Calculated properties

[r²SCAN] V₄Al₄₁ [F4̄3m, cubic]: principal EFG component V_zz at the V site = -2.47 ×10²¹ V/m², electric field gradient asymmetry η at the vanadium nucleus = 0.00, V NQCC (absolute value) = 3.10 MHz, highest nuclear quadrupole resonance frequency of vanadium = 0.664 MHz
[r²SCAN] potassium metaplumbate [Cmc2₁, orthorhombic]: principal EFG component V_zz at the K site = -0.57 ×10²¹ V/m², electric field gradient asymmetry η at the potassium nucleus = 0.40, K NQCC (absolute value) = 0.836 MHz, highest nuclear quadrupole resonance frequency of potassium = 0.429 MHz, principal EFG component V_zz at the Pb site = -20.6 ×10²¹ V/m², electric field gradient asymmetry η at the lead nucleus = 0.29
[r²SCAN] SrAl₂Si₂ [Pnma, orthorhombic]: principal EFG component V_zz at the Sr site = -2.35 ×10²¹ V/m², electric field gradient asymmetry η at the strontium nucleus = 0.68, Sr NQCC (absolute value) = 17.3 MHz, highest nuclear quadrupole resonance frequency of strontium = 2.78 MHz
[r²SCAN] Sr₄Pt [Pm3̄m, cubic]: principal EFG component V_zz at the Pt site = 0.00 ×10²¹ V/m²
[r²SCAN+U] CoRh₂GeO₆ [R3, rhombohedral]: principal EFG component V_zz at the Co site = 10.3 ×10²¹ V/m², electric field gradient asymmetry η at the cobalt nucleus = 0.00, Co NQCC (absolute value) = 105 MHz, highest nuclear quadrupole resonance frequency of cobalt = 22.4 MHz, principal EFG component V_zz at the Ge site = 2.96 ×10²¹ V/m², electric field gradient asymmetry η at the germanium nucleus = 0.00
[r²SCAN+rVV10] Ba₂ZrSeS₃ [Immm, orthorhombic]: principal EFG component V_zz at the Ba site = -6.27 ×10²¹ V/m², electric field gradient asymmetry η at the barium nucleus = 0.04, Ba NQCC (absolute value) = 35.8 MHz, highest nuclear quadrupole resonance frequency of barium = 17.9 MHz, principal EFG component V_zz at the Zr site = 3.66 ×10²¹ V/m², electric field gradient asymmetry η at the zirconium nucleus = 0.23
[r²SCAN] Sc3Al3C [Fd-3m]: principal EFG component V_zz at the Sc site = -6.02 ×10²¹ V/m², electric field gradient asymmetry η at the scandium nucleus = 0.11, Sc NQCC (absolute value) = 32.0 MHz, highest nuclear quadrupole resonance frequency of scandium = 6.85 MHz, principal EFG component V_zz at the C site = 0.19 ×10²¹ V/m², electric field gradient asymmetry η at the carbon nucleus = 0.00
[r²SCAN+rVV10] CaMgBi2 [I4/mmm]: principal EFG component V_zz at the Ca site = 0.25 ×10²¹ V/m², electric field gradient asymmetry η at the calcium nucleus = 0.00, Ca NQCC (absolute value) = 0.245 MHz, highest nuclear quadrupole resonance frequency of calcium = 0.052 MHz, principal EFG component V_zz at the Mg site = 0.11 ×10²¹ V/m², electric field gradient asymmetry η at the magnesium nucleus = 0.00
[r²SCAN] Hf₂Mn₄Al₃C₃ [C2/c, monoclinic]: principal EFG component V_zz at the Hf site = -4.65 ×10²¹ V/m², electric field gradient asymmetry η at the hafnium nucleus = 0.19, Hf NQCC (absolute value) = 379 MHz, highest nuclear quadrupole resonance frequency of hafnium = 80.9 MHz
[r²SCAN] FeIr [C2/m]: principal EFG component V_zz at the Fe site = 3.55 ×10²¹ V/m², electric field gradient asymmetry η at the iron nucleus = 0.46
[r²SCAN+rVV10] Rb2MgPu2S6 [C2/m]: principal EFG component V_zz at the Rb site = -6.14 ×10²¹ V/m², electric field gradient asymmetry η at the rubidium nucleus = 0.06, Rb NQCC (absolute value) = 19.8 MHz, highest nuclear quadrupole resonance frequency of rubidium = 9.92 MHz, principal EFG component V_zz at the Mg site = -0.33 ×10²¹ V/m², electric field gradient asymmetry η at the magnesium nucleus = 0.55
[r²SCAN] Nb4C2SbS [P-6m2]: principal EFG component V_zz at the S site = 2.57 ×10²¹ V/m², electric field gradient asymmetry η at the sulfur nucleus = 0.00, S NQCC (absolute value) = 4.31 MHz, highest nuclear quadrupole resonance frequency of sulfur = 2.15 MHz